Calculated properties

At the rev-vdW-DF2 level, CNH2* dissociation into NH2* and C* on Mo(321) shows a C-N bond length in the transition state (breaking bond) of 2.05 angstrom, a magnitude of the TS imaginary frequency with the slab atoms held fixed of 391 cm^-1, a net Bader charge on the adsorbate in the activated complex of -1.29 e and a zero-point energy correction to the forward activation energy of -0.09 eV.
At the rev-vdW-DF2 level, splitting of CNC(CH2)NC* into co-products CH2CNC* and CN* on the (111) face of rhodium shows a C-N bond length in the transition state (breaking bond) of 1.88 angstrom, a magnitude of the TS imaginary frequency with the slab atoms held fixed of 384 cm^-1, a net Bader charge on the adsorbate in the activated complex of -0.84 e and a zero-point energy correction to the forward activation energy of -0.09 eV.
According to rev-vdW-DF2, the reaction HCN* → CH* + N* on Mo/N-terminated β-Mo2N(001) has a C-N bond length in the transition state (breaking bond) of 1.73 angstrom, a magnitude of the TS imaginary frequency with the slab atoms held fixed of 417 cm^-1, a net Bader charge on the adsorbate in the activated complex of -1.29 e and a zero-point energy correction to the forward activation energy of -0.05 eV.
According to rev-vdW-DF2, CNH* dissociation into NH* and C* on Ru(10-15) has a C-N bond length in the transition state (breaking bond) of 2.07 angstrom, a magnitude of the TS imaginary frequency with the slab atoms held fixed of 421 cm^-1, a net Bader charge on the adsorbate in the activated complex of -1.06 e and a zero-point energy correction to the forward activation energy of -0.07 eV.